DFT results

* LaPdNiGe₂ (100) surface (P4/nmm, no. 129), 8.4 Å thick film: optB88-vdW density of states within about 0.2 eV of the Fermi level 0.509 states/eV per atom
* WPt₁₂ (001) surface (Im3̄, no. 204), 7.4 Å thick film: HSE06 density of states within about 0.2 eV of the Fermi level 0.666 states/eV per atom